We ran BEEF-vdW on rescaled rev-vdW-DF2 geometries on Si-terminated hexagonal MoSi2(10-11) with subsurface interstitial N (N coverage 5.6 atoms/nm² (4 per cell), most weakly bound atom at its most stable site 2.15–4.3 Å below the surface, the rest staying adsorbed) (remark: the same calculation in rev-vdW-DF2 missed its lab check on pure metals; the layer reconstructs the surface, and other reconstructions may be lower; reference state: metastable, as a structure with another adatom moved lies lower) and found that its E − E(N on surface) is 2.41 eV. We ran BEEF-vdW on rescaled rev-vdW-DF2 geometries on interstitial nitrogen just below the rhodium (100) surface (N coverage 5.2 atoms/nm² (3 per cell), most weakly bound atom at its most stable site 2.15–4.3 Å below the surface, the rest staying adsorbed) (remark: the same calculation in rev-vdW-DF2 missed its lab check on pure metals) and found that its E − E(N on surface) is 1.93 eV. When interstitial nitrogen just below the ruthenium (10-11) surface (adsorbate density 4.5 N nm⁻² (3/cell), lowest-energy subsurface position of the weakest-bound atom for depths down to 2.15 Å, remaining adsorbates on the surface) is calculated with RPBE on rescaled rev-vdW-DF2 geometries (remark: the same calculation in rev-vdW-DF2 missed its lab check on pure metals), the E − E(N on surface) is 1.85 eV. We ran RPBE on rescaled rev-vdW-DF2 geometries on subsurface interstitial N beneath the ferromagnetic Co(0001) surface (adsorbate density 10.5 N nm⁻² (5/cell), lowest-energy subsurface position of the weakest-bound atom for depths down to 2.15 Å, remaining adsorbates on the surface) (remark: the same calculation in rev-vdW-DF2 missed its lab check on pure metals; metastable, as a structure with another adatom moved lies lower) and found that its E − E(N on surface) is -0.04 eV. We ran r2SCAN+rVV10 on rescaled rev-vdW-DF2 geometries on subsurface interstitial N under the Si/Ti-terminated C54-TiSi2(131) surface (axes a < b < c, the most weakly bound atom of an adsorbed layer of 5.4 N atoms/nm² (4 per cell), with the others left on the surface, most stable site 2.15 to 4.3 Å deep) (remark: the same calculation in rev-vdW-DF2 missed its lab check on pure metals) and found that its E − E(N on surface) is 1.76 eV. We ran r2SCAN+rVV10 on rescaled rev-vdW-DF2 geometries on subsurface interstitial N under the Al/Ni-terminated NiAl(110) surface (the most weakly bound atom of an adsorbed layer of 10.0 N atoms/nm² (7 per cell), with the others left on the surface, most stable site up to 2.15 Å deep) (remark: the same calculation in rev-vdW-DF2 missed its lab check on pure metals; the layer reconstructs the surface, and other reconstructions may be lower; reference state: metastable, as a structure with a displaced host atom lies over 1 eV lower) and found that its E − E(N on surface) is 0.78 eV. When N at a subsurface interstitial site of Si-terminated tetragonal WSi2(112) (adsorbate density 9.7 N nm⁻² (8/cell), lowest-energy subsurface position of the weakest-bound atom for depths down to 2.15 Å, remaining adsorbates on the surface) is calculated with BEEF-vdW on rescaled rev-vdW-DF2 geometries (remark: the same calculation in rev-vdW-DF2 missed its lab check on pure metals; the layer reconstructs the surface, and other reconstructions may be lower; reference state: metastable, as a structure with one of the layer's atoms under the surface lies lower), the E − E(N on surface) is 0.41 eV. When an interstitial N atom in the subsurface layers of the Al/Ir-terminated IrAl(110) slab (N coverage 5.9 atoms/nm² (3 per cell), most weakly bound atom at its most stable site 2.15–4.3 Å below the surface, the rest staying adsorbed) is calculated with BEEF-vdW on rescaled rev-vdW-DF2 geometries (remark: the same calculation in rev-vdW-DF2 missed its lab check on pure metals; the layer reconstructs the surface, and other reconstructions may be lower; a whole plane shifted sideways, so it may depend on the slab's size; reference state: metastable, as a structure with two adatoms bonded lies lower), the E − E(N on surface) is 2.47 eV. When N absorbed interstitially below the stepped Ir(211) surface (N coverage 9.6 atoms/nm² (7 per cell), most weakly bound atom at its most stable site 2.15–4.3 Å below the surface, the rest staying adsorbed) is calculated with r2SCAN+rVV10 on rescaled rev-vdW-DF2 geometries (remark: the same calculation in rev-vdW-DF2 missed its lab check on pure metals; reference state: metastable, as a structure with two adatoms bonded lies lower), the E − E(N on surface) is 1.45 eV.